Computed values

According to HSE06, a Mo_{Fe} center in tetragonal CaFeNiSi2 (space group I-4m2) (1 in 5) has an energy of substitution of -0.44 eV. According to PET-MAD-S 1.6 (machine-learned potential), Al substituting for Ge (4-fold site) in La2Zn4SnGe3 (space group C222) (1 in 9) has an energy of substitution of -0.31 eV. At the PET-MAD-S 1.6 (machine-learned potential) level, Zn substituting for In (site 2 of 4) in Ba2In5Ga3 (space group C222) (1 in 15) shows an energy of substitution of 0.23 eV. At the r2SCAN level, a Bi_{Ge} center in thortveitite-type scandium pyrogermanate (1 in 6) shows an energy of substitution of 4.33 eV. According to r2SCAN, an Y_{Mo} center in monoclinic MoAl5 (space group C2/c) (1 in 6) has an energy of substitution of 1.65 eV. According to vdW-DF, Cu substituting for Au in NbAu2 (space group Cmcm) (1 in 24) (remark: doubtful: it includes the strain energy of another functional's geometry) has an energy of substitution of 0.30 eV. According to PET-OMat-S (machine-learned potential), an Ag_{Ta} center (6-fold site) in tetragonal Ta3B2 (space group P4/mbm) (1 in 24) has an energy of substitution of 4.22 eV. According to MACE-MPA-0 (machine-learned potential), N substituting for C in YRu2Zn2C (space group P4/mmm) (1 in 4) has an energy of substitution of -0.48 eV. At the r2SCAN level, W substituting for Sn in SnPtSe4 (space group P-3m1) (1 in 4) (remark: doubtful: it includes the strain energy of another functional's geometry) shows an energy of substitution of 0.87 eV. At the r2SCAN+rVV10 level, a Mn_{Ni} center in hexagonal nickel nitride (1 in 18) (remark: doubtful: it includes the strain energy of another functional's geometry) shows an energy of substitution of -0.68 eV. According to optPBE-vdW, a N_{O} center (site 4 of 4) in triclinic RbSO4F (space group P-1) (1 in 16) (remark: doubtful: it includes the strain energy of another functional's geometry) has an energy of substitution of 2.22 eV. At the PBEsol level, a Sn_{Sb} center in hexagonal Hf4SbAs2P (space group P-6m2) (1 in 4) shows an energy of substitution of 0.66 eV. According to r2SCAN, a Sb_{Sn} center in hexagonal Zr5Sn3 (space group P6_3/mcm) (1 in 12) has an energy of substitution of -0.46 eV. According to r2SCAN, a Ni_{Co} center in tetragonal MnCo2CSn (space group P4/mmm) (1 in 12) (remark: doubtful) has an energy of substitution of -0.10 eV. According to PET-OMat-S (machine-learned potential), Ni-site vanadium in CuAl2-type Ta2Ni (1 in 8) has an energy of substitution of 1.53 eV. At the SCAN+rVV10 level, As substituting for Ge in PdGeS (space group Pca21) (1 in 8) (remark: doubtful: it includes the strain energy of another functional's geometry) shows an energy of substitution of 0.38 eV.